Computed values

Q: What does DFT-PBE give for AlLiO$_{2}$ [#160]?
A: The density is 3.28 g/cm³, the E$_{compound}$ − E$_{competing}$ phases is 45 meV atom⁻¹ and the energy of cohesion is 5.50 eV atom⁻¹.
Experiment gives AlLiO2 (γ, P41212) a density of 2.55 g/cm³.

Task: estimate the DFT-PBE result for RuGa2 [Fddd].
Answer: density 9.22 g/cm³, E$_{compound}$ − E$_{competing}$ phases -52 meV atom⁻¹ and energy of cohesion 4.39 eV atom⁻¹

Task: estimate the DFT-PBE result for Rb$_{2}$SeCl$_{6}$ [#225].
Answer: density 2.79 g/cm³, E$_{compound}$ − E$_{competing}$ phases -72 meV atom⁻¹ and energy of cohesion 2.59 eV atom⁻¹
Experimentally, it has a density of 3.07 g/cm³ (cubic I1_1).

Task: estimate the DFT-r2SCAN result for MoCrY$_{2}$O$_{6}$ [#14].
Answer: density 6.06 g/cm³, E$_{compound}$ − E$_{competing}$ phases 80 meV atom⁻¹ and energy of cohesion 6.44 eV atom⁻¹

Q: What does DFT-r2SCAN give for RhO(OH) [Fdd2]?
A: The density is 6.87 g/cm³ and the E$_{compound}$ − E$_{competing}$ phases is -69 meV atom⁻¹.

Task: estimate the DFT-r2SCAN result for α-TiO [C2/m].
Answer: density 4.96 g/cm³, E$_{compound}$ − E$_{competing}$ phases 56 meV atom⁻¹, energy of cohesion 6.51 eV atom⁻¹ and N(E$_{F}$) 0.21 per eV per atom
Experimentally, it has a density of 4.93 g/cm³ (α, monoclinic, theoretical density). Experimentally, TiO (phase not stated) has a cohesive energy of 1238.8 kJ/mol (enthalpy of atomisation at 298.15 K).

Q: What does DFT-r2SCAN give for ThAu2 [P6/mmm]?
A: The density is 15.23 g/cm³, the E$_{compound}$ − E$_{competing}$ phases is -62 meV atom⁻¹, the energy of cohesion is 5.04 eV atom⁻¹ and the N(E$_{F}$) is 0.53 per eV per atom.

Task: estimate the DFT-PBE result for Ag$_{3}$KSe$_{2}$ [#12].
Answer: density 5.79 g/cm³, E$_{compound}$ − E$_{competing}$ phases -8 meV atom⁻¹, energy of cohesion 2.70 eV atom⁻¹ and N(E$_{F}$) 0.01 per eV per atom

Q: What does r²SCAN+U give for YFe(BO3)2 [R-3]?
A: The density is 4.19 g/cm³ and the E$_{compound}$ − E$_{competing}$ phases is 17 meV atom⁻¹.

Q: What does DFT-r2SCAN give for HfVF6 [R-3]?
A: The density is 4.40 g/cm³, the E$_{compound}$ − E$_{competing}$ phases is 0 meV atom⁻¹ and the energy of cohesion is 5.73 eV atom⁻¹.

Task: estimate the DFT-r2SCAN result for BiSc [#194] (without spin polarization).
Answer: density 7.62 g/cm³, energy of cohesion 4.01 eV atom⁻¹ and N(E$_{F}$) 0.197 per eV per atom

Task: estimate the vdW-DF3-opt2 result for GaBiO$_{3}$ [#8].
Answer: density 8.25 g/cm³ and E$_{compound}$ − E$_{competing}$ phases 10 meV atom⁻¹

Q: What does r²SCAN+rVV10 give for ordered AgTe$_{0.5}$S$_{1.5}$ [#2]?
A: The density is 5.66 g/cm³, the E$_{compound}$ − E$_{competing}$ phases is 14 meV atom⁻¹ and the energy of cohesion is 3.08 eV atom⁻¹.

Q: What does PBE+U give for Mn$_{2}$F$_{5}$ [#12]?
A: The density is 3.09 g/cm³.
As measured, Mn2F5 (phase not stated) has a density of 3.93 g/cm³ (powder, X-ray density from the cell, X-ray diffraction).

Task: estimate the DFT-r2SCAN result for Pt$_{2}$Co$_{5}$Fe [#123].
Answer: density 12.51 g/cm³, E$_{compound}$ − E$_{competing}$ phases 42 meV atom⁻¹, energy of cohesion 5.08 eV atom⁻¹ and N(E$_{F}$) 0.69 per eV per atom

Q: What does DFT (LDA) give for NaBF$_{4}$ [#31]?
A: The density is 2.78 g/cm³.
In the lab, NaBF4 (orthorhombic, Cmcm) shows a density of 2.47 g/cm³ (293 K).

Q: What does r²SCAN+rVV10 give for Rb2NaGdCl6 [P21/c]?
A: The density is 3.20 g/cm³, the E$_{compound}$ − E$_{competing}$ phases is 9 meV atom⁻¹ and the energy of cohesion is 3.97 eV atom⁻¹.

Task: estimate the DFT-r2SCAN result for AlPtCa [#62] (without spin polarization).
Answer: density 7.29 g/cm³, energy of cohesion 4.82 eV atom⁻¹ and N(E$_{F}$) 0.42 per eV per atom

Task: estimate the r²SCAN+rVV10 result for Tl2SnF6 [P-3m1].
Answer: density 7.27 g/cm³, E$_{compound}$ − E$_{competing}$ phases -67 meV atom⁻¹ and energy of cohesion 3.99 eV atom⁻¹

Task: estimate the r²SCAN+rVV10 result for CrNiO$_{3}$ [#148].
Answer: density 5.66 g/cm³, E$_{compound}$ − E$_{competing}$ phases 23 meV atom⁻¹, energy of cohesion 5.25 eV atom⁻¹ and N(E$_{F}$) 0.21 per eV per atom

Task: estimate the DFT-r2SCAN result for Be$_{2}$Li$_{2}$O$_{3}$ [#58].
Answer: density 2.61 g/cm³, E$_{compound}$ − E$_{competing}$ phases 38 meV atom⁻¹ and energy of cohesion 5.27 eV atom⁻¹

Task: estimate the DFT-r2SCAN result for CaMnGe [P4/nmm].
Answer: density 4.34 g/cm³, E$_{compound}$ − E$_{competing}$ phases -93 meV atom⁻¹ and energy of cohesion 3.68 eV atom⁻¹

Task: estimate the r²SCAN+D4 result for SiCl$_{3}$F [#62].
Answer: density 1.90 g/cm³ and E$_{compound}$ − E$_{competing}$ phases 13 meV atom⁻¹

Q: What does DFT-r2SCAN give for HfNa$_{2}$F$_{6}$ [#70]?
A: The density is 4.60 g/cm³, the E$_{compound}$ − E$_{competing}$ phases is 29 meV atom⁻¹ and the energy of cohesion is 5.17 eV atom⁻¹.